[r2SCAN meta-GGA] In-Ga-Zn oxide (amorphous, 4:2:3 metal atomic ratio), In atom (bonded to 5 O; 3.58 Å from the defect) at an O vacancy (charge 0; the missing O was bonded to 2 In and 2 Zn; nearest metals Zn at 1.8 Å, In at 1.9 Å, Zn at 2.1 Å, In at 2.4 Å and Ga at 3.4 Å) (remark: such values missed their lab check, which had only other elements; a learned potential made the glass): nuclear quadrupole interaction constant C_Q(¹¹⁵In) = 160 MHz, ηQ = 0.78